First-principles data

crystal  symmetry  system  method  remark  result
rhombohedral Mg<sub>4</sub>Pd<sub>3</sub>Cd  R-3m, no. 166  using the Mg<sub>4</sub>Pd<sub>3</sub>Zn cell parameters  PET-OMat-S (machine-learned potential)  -  Hill-averaged shear modulus G<sub>H</sub> 28.74 GPa; VRH Young's modulus 78.46 GPa; second-order elastic constant C<sub>11</sub> 157.5 GPa; second-order elastic constant C<sub>12</sub> 76.43 GPa; second-order elastic constant C<sub>13</sub> 58.21 GPa; second-order elastic constant C<sub>33</sub> 169.6 GPa
tetragonal Hg<sub>2</sub>PbSiP<sub>4</sub>  I-4, no. 82  -  DFT (r2SCAN)  doubtful: the gap is so narrow that the bands may be inverted  m<sub>e</sub>* 0.02 m_e
trigonal Ge<sub>2</sub>Ga<sub>2</sub>S<sub>5</sub>  P-3m1, no. 164  -2.4% biaxial strain parallel to (0001)  N12-SX  -  calculated electronic band gap 0.00 eV
CaAt2  P-3m1  +3% biaxial strain in the (0001) plane  PET-MAD-S 1.6+D3(BJ) (machine-learned potential)  -  volume per atom 43.5 Å3/atom
orthorhombic GeSeTe  Immm, no. 71  at 3 gigapascals  SOGGA  -  calculated electronic band gap 0.00 eV
rhombohedral Hf<sub>2</sub>InN  R-3m, no. 166  uniaxially strained by +2% along [11-20], zero transverse strain  DFT (PBEsol)  -  DOS within ~0.2 eV of E<sub>F</sub> 0.407 states/eV per atom; strain energy 5.626 meV atom⁻¹; uniaxial normal stress (compression negative) 5.239 GPa
rhombohedral MgAlAsSe  R3m, no. 160  -  DFT (PBEsol)  without LO-TO splitting  maximum zone-center phonon frequency (no LO-TO splitting) 340 cm^-1
orthorhombic Nb<sub>2</sub>MoWPt<sub>2</sub>Al<sub>10</sub>  Fmm2, no. 42  at 10 gigapascals  SCAN+rVV10  -  DOS within ~0.4 eV of E<sub>F</sub> 0.395 states/eV per atom